Calculated properties

According to transition-state theory on r2SCAN-D4//PBE0-D3(BJ), the gas-phase reaction SnH3(SMe) → SnH2 + MeSH (remark: not checked against measurements) has a log10 k_uni (s⁻¹) in the high-pressure limit at 200 °C of -3.7, a log10 k_uni (s⁻¹) in the high-pressure limit at 300 °C of -0.7 and a log10 k_uni (s⁻¹) in the high-pressure limit at 400 °C of 1.4.
According to transition-state theory with Eckart tunneling on ωB97M-V//ωB97X-D3(BJ), the gas-phase reaction Ru(cyclo[CHCHCHCHN])(EtCp) + Si(OH)(NH2)3 → Ru(OSi(NH2)3)(EtCp) + cyclo[CHCHCHCHNH] (second reactant: a molecular model of a silanol on nitride; surface modeled: silicon nitride) (remark: not checked against measurements; another of the model's groups binds in the highest saddle, which may lie too low; part of the path wasn't followed, so the barrier may be higher) has a log10 per-collision reaction probability (HPL, 100 °C) of -17.4, a log10 per-collision reaction probability (HPL, 200 °C) of -15.2, a log10 per-collision reaction probability (HPL, 300 °C) of -13.8 and a log10 per-collision reaction probability (HPL, 400 °C) of -12.8.
According to HSE06 ΔSCF on r2SCAN geometries, a hydroxyl's O at interstitial H (charge -1; with two electrons trapped on metals) in amorphous InGaZnO4 (remark: a learned potential made the glass; some sites may ionize in a larger cell; some sites aren't minima in HSE06; most sites include a lasting rearrangement of the glass; most sites are probably less stable than at charge +1) has an O 1s binding energy shift scatter (1σ, 63 sites) of 0.48 eV.
According to r2SCAN+rVV10 on r2SCAN geometries, the recoil ejection of Cl from the surface of Cu(100), with half a layer of Cl in fourfold hollows (c(2×2)) (Cl recoil perpendicular to and away from the surface, outermost site, 4 Cl–Cu surface bonds, cell area 1.01 nm², 0 K) (remark: the same calculation in r2SCAN missed its lab check on differences between elements' cohesive energies) has an energy to remove a neutral Cl atom to infinity without relaxation of 3.64 eV.
According to r2SCAN with spin–orbit coupling + Boltzmann transport with a constant mean free path, C15 NbBe₂ (r2SCAN-relaxed structure) (remark: the same calculation in r2SCAN missed its lab check) has a weak-field ordinary Hall coefficient at 295 K of 3.42 ×10⁻¹⁰ m³/C.
According to ωB97M-V/SMD//B3LYP-D4 with no outer waters and a literature proton hydration energy, the aqueous half-reaction [Ir(OH)5(H2O)]⁻ + e⁻ ⇌ [Ir(OH)5(H2O)]²⁻ (remark: this method missed its lab check; the method's mean absolute error on like measurements is 0.49 V) has a standard reduction potential on the SHE scale of -0.36 V.
According to optB88-vdW//r2SCAN+rVV10, the reaction [C4H9S]* + W(CO)6 → [C4H9S]W(CO)5* + CO at a full inhibitor layer of butanethiol (bound by BuSH → C4H9S* + ½ H2; 5.6 per nm²) on TiN(100) (clean surface) (surface cell area 1.78 nm²) (remark: not checked against measurements; from a constrained structure, not a true saddle; its electronic state is in doubt; the reference layer relaxed to a lower form) has an activation energy from the adsorbed state of 5.26 eV.
According to r2SCAN, sulfur in an interstitial position (Sᵢ) in molybdenum in Im3̄m, #229 (ground-state configuration, S adjacent to 6 Mo, S₂ gas as the S reservoir) (remark: not checked against measurements) has a solution energy without ZPE correction of 3.35 eV and an E_sol (with ZPE) of 3.41 eV.
At the harmonic transition-state theory on optB88-vdW//rev-vdW-DF2 level, the reaction Ru(EtCp)(dmpd)* → Ru(CH3C(CH)CHC(CH2)CH3)(EtCp)* + H* on Ru(10-15) (dmpd: 2,4-dimethylpentadienyl) (remark: the same calculation in rev-vdW-DF2 missed its lab check on barriers) shows a base-10 logarithm of the forward reaction rate constant in s⁻¹ at 200 °C of 10.0, a base-10 logarithm of the forward reaction rate constant in s⁻¹ at 300 °C of 10.5, a base-10 logarithm of the forward reaction rate constant in s⁻¹ at 400 °C of 10.9, a log₁₀(k_−1/s⁻¹), reverse step, per site with θ = 1 for each reacting adsorbate, T = 300 °C of -2.4 and a common logarithm of the reaction probability per molecule striking the surface from the gas at 300 °C of 0.0.
At the a collision-limit estimate on r2SCAN-D4//PBE0-D3(BJ) with Lindemann falloff level, the gas-phase reaction AlHBr2 → AlBr2 + H (remark: not checked against measurements) shows a log10 of the upper-bound first-order rate constant (s⁻¹) at 300 °C under 100 Pa of N₂ of -16.9.
At the RPBE//r2SCAN+rVV10 level, the etch step (*O)3Si(OH) + HCl(g) → (*O)2SiCl(OH) + *OH (HCl breaking the Si-O back bond) on non-crystalline SiO₂ with free OH at an areal density of 1.4 nm⁻² (Si site, reactant r(Si-O) = 1.62, 1.64, 1.64, 1.66 Å, rupture of the 1.66 Å bond, A_cell = 1.45 nm²) (remark: not checked against measurements; one patch of a glass that a learned potential made; one site of one small amorphous model; the surface is metastable, as it has a lower form) shows a pre-reaction adsorption energy (negative = favorable) of 0.14 eV.
According to ωB97X-D3(BJ), the transition state of the gas-phase oxidative addition Ru(cymene) + NH3 → RuH(cymene)(NH2) (singlet path; cymene: p-cymene) has a r_N–H (breaking bond) of 1.33 Å, a N-H Mayer bond order (breaking bond) of 0.48, a length of the forming Ru–N bond of 2.05 Å, a Ru–N Mayer bond order (forming bond) of 0.47, a length of the forming Ru–H bond of 1.67 Å and a Ru–H Mayer bond order (forming bond) of 0.54.
At the r2SCAN level, interstitial H in Al3Sc in Pm-3m (most stable site, H next to 2 Al and 2 Sc) shows a lowest of the three local vibrational mode energies of H (host atoms fixed) of 87 meV, a ħω_2 of H in the frozen host (ω_1 ≤ ω_2 ≤ ω_3) of 124 meV and a highest H vibrational frequency ħω in the rigid-lattice approximation of 141 meV.
At the LAK on r2SCAN geometries level, an O atom (bonded to 2 In and 1 Ga; 2.75 Å from the defect) at an O vacancy holding one H (charge +1; as H on metal; the missing O was bonded to 2 Ga and 1 Zn; nearest metals Ga at 1.8 Å, Zn at 1.9 Å, Ga at 2.6 Å, Ga at 2.7 Å and Ga at 3.7 Å) in amorphous phase of In-Ga-Zn-O with 2:1:1 cation stoichiometry (remark: such values missed their lab check; a learned potential made the glass) shows a ¹⁷O quadrupolar coupling constant C_Q of 4.91 MHz.
According to rev-vdW-DF2 + harmonic transition-state theory, diffusion of subsurface H toward the Si-terminated C54-TiSi₂(111) surface (axes a < b < c, the most weakly bound atom of an adsorbed layer of 10.3 H atoms/nm² (7 per cell), with the others left on the surface, from its most stable site 2.15 to 4.3 Å deep to that up to 2.15 Å deep, no tunneling) (remark: not checked against measurements; the clean surface is partly reconstructed; the shallow and deep sites lie at nearly one depth; the layer reconstructs the surface, and other reconstructions may be lower) has a log₁₀(k/s⁻¹) at 200 °C of 12.1, a log₁₀(k/s⁻¹) at 300 °C of 12.3 and a log₁₀(k/s⁻¹) at 400 °C of 12.4.
At the HSE06-D3(BJ) on r2SCAN+rVV10 geometries level, a bilayer of α-In2Se3 (fourfold side down) on α-In2Se3 (fourfold side up) midway between AcBbA BcCaB and AcBbA CaAbC stacking (under a vertical pressure of 2 GPa, sites lettered from the bottom, anions in capitals) (remark: not checked against measurements; a layer's own planes slip at some shifts, so it may keep its form only by symmetry; sensitive to the layer spacing, which this method didn't relax) shows an energy (enthalpy) relative to AcBbA BcCaB stacking of 54.69 meV per unit cell.
At the ωB97M-V//ωB97X-D3(BJ) level, the gas-phase dissociation LuMe → Lu + CH3 (remark: not checked against measurements; an atom's spin-orbit lowering may be too small) shows a bond dissociation energy D_0 of 3.19 eV.
At the PBEsol on r2SCAN+rVV10 geometries level, a T-phase (P42/nmc) Hf₀.₅Zr₀.₅O₂ (101) film with 4 layers of metal ions and vacuum on both sides (orientation given in the axes of a 3.6 × 3.6 × 5.2 Å cell, Hf planes alternating with Zr planes, both faces clean) (remark: not checked against measurements) shows an E_surf (mean of both faces) of 1.2 J m⁻², an E_rel (reference: bulk monoclinic P21/c) of 533.6 meV per cation, a bulk energy difference ΔE, parent phase minus monoclinic (P21/c) phase of 106.6 meV per cation and a magnitude of the vacuum-level step across the film of 0.02 eV.
According to r2SCAN, extra H atom at an interstitial site near the amorphous ZrO₂/amorphous Al₂O₃ interface (distance to interface 1 = 2.8 Å, in a-ZrO₂, CN(O) = 1 at q = +1, CN(Zr) = 2 at q = -1) (remark: one site in one model; the H stays a proton, with its electrons on the stack's own atoms; its depth differs with its charge; the same calculation in HSE06 missed its lab check) has an effective Hubbard correlation energy U of the defect at charge 0 of -1.37 eV.
According to RPA+rSE@PBEsol//r2SCAN+rVV10, clean AlN(101̄0) with adsorbed TiCl₄ (intact molecule, surface coverage 1.08 nm^-2) (remark: not checked against measurements; partly dissociated, with a bond stretched by over 18%) has an E_ads (negative for stable adsorption) of -4.80 eV.
According to G₀W₀@r2SCAN + r2SCAN relaxation energies, substitutional rhodium on the zirconium site (RhZr) in monoclinic zirconium(IV) oxide (remark: less sure for a partly filled d or f shell; the host's gap may be too narrow; not converged with the cell's size; not checked against measurements) has a trap level E_t − E_v (0/−1) of 2.00 eV and a trap level E_t − E_v (−1/−3) of 4.19 eV.
At the ωB97M-V//ωB97X-D3(BJ) level, the dissociative attachment process e + ZrF₄(AsH₃) → F⁻ + ZrF₃(AsH₃) in the gas phase (remark: not checked against measurements) shows a thermodynamic threshold energy at 0 K of 3.40 eV.
According to PBEsol + Boltzmann transport with a constant mean free path, NiCuSb₂ in P3̄m1, #164 (r2SCAN-relaxed structure) (remark: the same calculation in r2SCAN missed its lab check; the mean Hall coefficient's sign depends on the scattering that is assumed) has a normal Hall coefficient at 295 K (low field along a, negative for n-type conduction) of 0.829 ×10⁻¹⁰ m³/C, a low-field ordinary Hall coefficient R_H at 295 K for B ∥ c of 1.25 ×10⁻¹⁰ m³/C and an ordinary ⟨R_H⟩ (295 K, B → 0, orientation average) of 0.968 ×10⁻¹⁰ m³/C.
According to HSE06 on r2SCAN geometries, an O atom (bonded to 3 In; 2.62 Å from the defect) at an O vacancy (charge +2; the missing O was bonded to 4 In; nearest metals In at 2.2 Å, In at 2.3 Å, In at 2.3 Å, In at 2.7 Å and In at 3.6 Å) in amorphous In2O3 (remark: such values missed their lab check; a learned potential made the glass; includes a lasting rearrangement of the glass) has a ¹⁷O quadrupolar coupling constant C_Q of 2.15 MHz.
According to DD-r2SCAN, a substitutional iron atom (FeC) in cubic diamond (carbon) (total magnetic moment 0 μB for q = 0 and 1 μB for q = -1) (remark: such values missed their lab check) has an emission linewidth at 0 K for electron capture by the 0 charge state of 0.28 eV and an emission bandwidth at 0 K for hole capture by a center of charge -1 of 0.26 eV.
According to LDA, vacancy-compensated Y-doped Pca2₁ HfO₂, Y on 6.25% of cation sites and vacancies on 1.56% of O sites (cell and ions relaxed to zero stress, single Hf₃₀Y₂O₆₃ SQS cell) (remark: not checked against measurements) has a bulk modulus (Voigt–Reuss–Hill average) of 230 GPa and an isotropic aggregate shear modulus, (G_V + G_R)/2 of 110 GPa.
At the r2SCAN level, complex of one oxygen vacancy and 2 fluorine atoms near the a-Al₂O₃/a-SiO₂ interface (distance from interface 1 into the amorphous Al₂O₃: 1.2 Å) (remark: one site in one model; a nearby site is lower; a lower state of another sort isn't counted; includes a wider rearrangement of the stack; a lower structure may be missing; not checked against measurements) shows a binding energy relative to 2 separated F interstitials 5.1 Å deep in amorphous Al₂O₃ (positive for binding), with the Fermi level at the a-Al₂O₃ VBM of 2.37 eV and a binding energy (positive if bound) relative to 2 separate atoms of interstitial F 5.1 Å into the amorphous Al₂O₃, Fermi level at mid-gap of amorphous Al₂O₃ of 3.00 eV.
According to r2SCAN, a carbon–hydrogen defect pair (C_O–Hᵢ) in monoclinic hafnium(IV) oxide in P2₁/c, #14 (C1-symmetric defect at the 3-fold O site, q = +1) has a hydrogen–carbon bond distance in the defect center of 1.086 Å and a total spin moment m_spin of 0 μB.
According to transition-state theory on HSE06-D3(BJ)//r2SCAN+rVV10, the reaction [C2H3O2]* + Ru(EtCp)2 → EtCp* + [C2H3O2]Ru(EtCp) (Ru(EtCp)2 = bis(ethylcyclopentadienyl)ruthenium) at a full inhibitor layer of acetic acid (bound by AcOH + NH2* → C2H3O2* + NH3; 4.3 per nm²), less one molecule per cell, on a-Si₃N₄ with an areal density of 4.3 per nm² for NH₂ and 4.3 per nm² for NH (1.16 nm² supercell, gas pressure 10 Pa) (remark: not checked against measurements; from a constrained structure, not a true saddle; its edge-sharing tetrahedra may be unusually reactive; one patch of a glass that a learned potential made; the final products' energy is unknown; the slab has a lower form; with estimated vibrations) has a log₁₀ of the net reaction rate per surface site (s⁻¹) at 150 °C, side reactions ignored of -55.6, a log₁₀ of the net reaction rate per surface site (s⁻¹) at 250 °C, side reactions ignored of -45.2 and a log₁₀ of the net reaction rate per surface site (s⁻¹) at 350 °C, side reactions ignored of -38.2.
According to r2SCAN on HSE06 geometries, an antimony–nitrogen defect pair (Sb_Si–Nᵢ) in diamond cubic elemental silicon (charge +1, spin 1/2, about Cs symmetry, nucleus: Si with 1 N at 1.73 Å and 2 Si at 2.29 Å, with the most spin) (remark: sensitive to the k-mesh) has a ∫(ρ↑ − ρ↓) dV over the atom's Voronoi cell of 0.406 electrons.
At the optB88-vdW//rev-vdW-DF2 level, the reaction 3 Ir(C2H4)2Cp(g) + 10 SiH2I2(g) → Ir3Si5(s) + 3 CpH(g) + 5 SiI4(g) + 6 C2H4(g) + 17/2 H2(g) (remark: this method missed its lab check, putting depositions too far uphill) shows a reaction energy (electronic) of -5.64 eV, a reaction free energy ΔG(T = 200 °C, p_i = 1 bar for each gas) of -11.10 eV, a reaction free energy ΔG(T = 300 °C, p_i = 1 bar for each gas) of -12.15 eV and a reaction free energy ΔG(T = 400 °C, p_i = 1 bar for each gas) of -13.20 eV.
According to ωB97X-D3(BJ), gaseous Ru(Me-amd)(CO)2⁺ (singlet, cation of: dicarbonyl(N,N'-dimethylacetamidinato)ruthenium) (remark: a ground state's spin is unsure) has a min. Ru-N distance (centre to ligand) of 1.944 Å, a max. central atom-ligand distance d(Ru-N) of 2.084 Å, a min. Ru-C distance (centre to ligand) of 1.835 Å, a max. central atom-ligand distance d(Ru-C) of 1.949 Å, a bond angle ∠(C–Ru–C) of 91 ° and a θ_min(C–Ru–N) of 93 °.